Simulation summary

Q: What does PBEsol give for Ta8CoNi3 in P422 (remark: doubtful: it includes the strain energy of another functional's geometry)?
A: The ΔH_mix relative to Ta2Co (I4/mcm) and Ta2Ni (I4/mcm) is -2.638 meV per atom.

Q: What does PBEsol give for Ta4CoNi in I422 (remark: doubtful: it includes the strain energy of another functional's geometry)?
A: The ΔH_mix relative to Ta2Co (I4/mcm) and Ta2Ni (I4/mcm) is -6.361 meV per atom.